BLYP predicts that Ni₆InSn₅ in R32 (remark: doubtful: it includes the strain energy of another functional's geometry) has a formation energy of -0.1 eV per atom.